First-principles data

Q: What does r²SCAN give for zirconium titanium antimonide (Zr6TiSb2) (P-62m, #189)?
A: The permittivity at 633 nm (ε1) is -6.2 and the permittivity at 633 nm (ε2) is 25.

Q: What does r²SCAN give for barium yttrium silicide (BaYSi4) (Pbam, #55)?
A: The permittivity at 633 nm (ε1) is -4.3 and the permittivity at 633 nm (ε2) is 14.

Q: What does r²SCAN give for Hf3Ni2PdAl3 (P-62m)?
A: The permittivity at 633 nm (ε1) is 9.1 and the permittivity at 633 nm (ε2) is 31.

Q: What does r²SCAN give for Sc8Si3Te4S (R-3m, #166)?
A: The permittivity at 633 nm (ε1) is 3.9 and the permittivity at 633 nm (ε2) is 14.